Calculated properties

Si: silicon with 3 Si added, in charge state +2, structure cb96c0 by PBEsol → energy from the start 1.50 eV